r2SCAN+rVV10 predicts that P4/mbm YB4(001) deposited on I4/mmm Ba2HfS4(001) has a smallest cross-interface atomic separation of 1.85 angstrom and an interfacial dipole of 1.68 eV. r2SCAN+rVV10 with HSE06 band edges gives a film of P-6m2 TaN(10-10) on I4/mmm Ba2SnO4(001) (remark: this method failed a lab check: a barrier's change between two metals on one substrate) a Schottky barrier to the conduction band of 1.35 eV and a Schottky barrier to the valence band of 3.07 eV. r2SCAN predicts that the Y3Si5/GaAs(110) metal-semiconductor junction has an energy per unit interface area of -0.07 J m⁻². r2SCAN+rVV10 gives P-3m1 Co2AlSi2(11-20) deposited on I4/mcm RbN3(001) (remark: this method failed a lab check: work of separation) an ideal work of separation (W_sep) of 0.95 J m⁻².